Simulation summary

crystal  symmetry  system  method  remark  result
Cu3Au-type Ni<sub>3</sub>Pt  -  W<sub>Pt</sub>, substitution level 1/8  GGA-PBEsol  -  density of electronic states g(E) within roughly 0.4 eV on either side of the Fermi level 1.567 states/eV per atom; spin polarisation of the electronic states near the Fermi level -31.80 %; total spin moment m<sub>s</sub> of the cell 11.27 Bohr magnetons; maximum spin magnetic moment on a single atom 0.504 Bohr magnetons
γ-CuTi  No. 129  Mn<sub>Ti</sub>, substitution level 1/16  r²SCAN+rVV10  -  substitution energy 0.5 eV
ordered Ga<sub>0.2</sub>Al<sub>0.8</sub>As  No. 119  -  PET-OMAD-S (machine-learned potential)  -  G<sub>VRH</sub> 36.59 GPa; E<sub>VRH</sub> 92.79 GPa; Voigt-Reuss-Hill Poisson ratio ν<sub>VRH</sub> 0.268; empirical-model Hv 5.525 GPa; longitudinal wave speed c<sub>L</sub> in a polycrystal 5.365 km s⁻¹; aggregate shear-wave velocity V<sub>S</sub> 3.021 km s⁻¹
MoNbTa<sub>4</sub>  No. 123  -  PET-MAD-S 1.6 (machine-learned potential)  -  V/N 18 Å³/atom
(010)-oriented Zn<sub>2</sub>HgS<sub>3</sub> surface  No. 43  11.7 Å thick layer  HSE06 hybrid DFT  -  VBM depth below vacuum 6.5 eV
CrTi<sub>4</sub>N<sub>5</sub>  No. 166  Va<sub>Ti</sub><sup>0</sup> (site 1 of 2), 40 atoms/cell  HSEsol  -  total spin moment m<sub>s</sub> of the cell 8.33 Bohr magnetons; maximum spin magnetic moment on a single atom 2.393 Bohr magnetons
BaMg2S3  Immm  neutral Ba vacancy, 30-atom cell  DFT-LDA  -  maximum spin magnetic moment on a single atom 0.000 Bohr magnetons
AlB<sub>2</sub>As<sub>3</sub>  No. 119  Ge<sub>Al</sub>, substitution level 1/9  MACE-MPA-0+D3(BJ) (machine-learned potential)  -  substitution energy 0.6 eV
Mn<sub>2</sub>CrSrF<sub>8</sub>  No. 65  -  HISS  not the ground state  maximum spin magnetic moment on a single atom 4.480 Bohr magnetons
(10-10)-oriented RhKRb<sub>2</sub>Cl<sub>6</sub> surface  No. 164  12.1 Å thick layer  GGA-PBEsol  -  theoretical band-gap energy 1.9 eV
(100)-oriented CuNiNb<sub>6</sub> surface  No. 139  4.6 Å thick layer  r2SCAN meta-GGA  -  E<sub>vac</sub> − E<sub>F</sub> 4.4 eV
(101)-oriented Ru<sub>4</sub>MoHf<sub>5</sub> surface  No. 123  6.3 Å thick layer  r2SCAN meta-GGA  -  E<sub>vac</sub> − E<sub>F</sub> 3.7 eV
chalcopyrite InAgS<sub>2</sub>  No. 122  Cu<sub>Ag</sub>, substitution level 1/8  r²SCAN+D3(BJ)  -  substitution energy -0.1 eV
AgMg<sub>3</sub>Ba<sub>2</sub>  No. 166  -  HSE06 hybrid DFT  -  density of electronic states g(E) within roughly 0.4 eV on either side of the Fermi level 0.749 states/eV per atom
Cu<sub>3</sub>BaO<sub>4</sub>  No. 65  vanadium on the Cu site (site 1 of 2), substitution level 1/12  r2SCAN meta-GGA  -  density of electronic states g(E) within roughly 0.4 eV on either side of the Fermi level 0.247 states/eV per atom; spin polarisation of the electronic states near the Fermi level -20.93 %; total spin moment m<sub>s</sub> of the cell 6.785 Bohr magnetons; maximum spin magnetic moment on a single atom 1.415 Bohr magnetons
(010)-oriented Ru<sub>6</sub>MnV<sub>5</sub> surface  No. 65  6.3 Å thick layer  GGA-PBEsol  not the ground state  magnetic moment 0.2 μ_B/atom
3R-GaSe  -  Cr<sub>Ga</sub> (site 1 of 2), substitution level 1/14  DFT-LDA  -  total spin moment m<sub>s</sub> of the cell 3 Bohr magnetons; maximum spin magnetic moment on a single atom 2.777 Bohr magnetons
(001)-oriented WTa<sub>10</sub> surface  No. 12  12.3 Å thick layer  BEEF-vdW  doubtful: it includes the strain energy of another functional's geometry  specific surface energy 2.9 J/m²
Si<sub>2</sub>CGe  No. 8  Ga<sub>Si</sub> (site 4 of 6), 8.33% Ga substitution  r2SCAN meta-GGA  -  density of electronic states g(E) within roughly 0.4 eV on either side of the Fermi level 0.106 states/eV per atom
W<sub>2</sub>Si  No. 162  -  PET-OMat-S (machine-learned potential)  -  E<sub>f</sub> 0.6 eV atom⁻¹
(0001)-oriented AgPt<sub>8</sub> surface  No. 162  13.6 Å thick layer  SevenNet-l3i5 (machine-learned potential)  -  specific surface energy 1.3 J/m²
NiCuLaGe<sub>2</sub>  No. 67  Si<sub>Ge</sub> (5-fold site), substitution level 1/12  DFT-LDA  doubtful: it includes the strain energy of another functional's geometry  substitution energy 0.0 eV
BeCs<sub>2</sub>O<sub>2</sub>  No. 12  Va<sub>Cs</sub><sup>0</sup> (5-fold site), 30 atoms/cell  r2SCAN meta-GGA  -  mean outward displacement of first-shell atoms from the defect site 0.127 angstrom; largest displacement of a host atom 0.379 angstrom
ordered TiMoS<sub>2.5</sub>Se<sub>1.5</sub>  No. 156  -  r²SCAN+D3(BJ)  -  density of electronic states g(E) within roughly 0.4 eV on either side of the Fermi level 0.251 states/eV per atom